Simulation summary

* orthorhombic Al4CrO10H5 in Pnma: a symmetry test for polarity (on r2SCAN+rVV10's structure) ideal switching field 0.0 MV/cm
* KOH·H2O in Cm: a switching path (energies and Berry phases in r2SCAN+rVV10) ideal switching field 64.2 MV/cm
* Na2CdZnF6 in P21/c: a symmetry test for polarity (on r2SCAN's structure) ideal switching field 0.0 MV/cm
* rhombohedral PbSb2Te4 in R-3m: a symmetry test for polarity (on r2SCAN+rVV10's structure) ideal switching field 0.0 MV/cm